DFT results

When a (0 0 1) slab of tetragonal intermetallic Hf$_2$Au$_3$ (P4/nmm, #129) (14.9 Å film) is calculated with r2SCAN meta-GGA, the average nearest-neighbor distance is 2.843 Å, the slab thickness between the outermost nuclei is 12.98 Å and the minimum nearest-neighbour distance is 2.803 Å.

When the (001) surface of orthorhombic CaTiO3 (Pnma) (8.0 Å film) is calculated with r2SCAN meta-GGA, the average nearest-neighbor distance is 1.969 Å, the slab thickness between the outermost nuclei is 7.219 Å and the minimum nearest-neighbour distance is 1.757 Å.

We ran r2SCAN meta-GGA on a (1 0 1) slab of tetragonal platinum palladium germanide (Pt$_4$Pd$_5$Ge$_4$) (I4/m, #87) (3.7 Å film) and found that its average nearest-neighbor distance is 2.469 Å, its slab thickness between the outermost nuclei is 2.801 Å and its minimum nearest-neighbour distance is 2.434 Å.

When a (1 0 0) slab of tetragonal intermetallic BaIn$_4$Bi$_2$ (P4$_2$/mnm, #136) (9.1 Å film) is calculated with r2SCAN meta-GGA, the average nearest-neighbor distance is 3.167 Å, the slab thickness between the outermost nuclei is 8.818 Å and the minimum nearest-neighbour distance is 2.922 Å.